Computed values

- SnSi3Ge4 (space group P3m1), neutral Ge vacancy (site 4 of 4), 32-atom cell: GFN1-xTB (tight binding) electronic density of states near the Fermi level (within about 0.4 eV) 0.228 states/eV per atom
- niobium molybdenum sulfide NbMoS4 (space group P-6m2), neutral niobium on the molybdenum site (Nb_Mo), cell size N_atoms = 24: SCAN (remark: doubtful) electronic density of states near the Fermi level (within about 0.4 eV) 0.464 states/eV per atom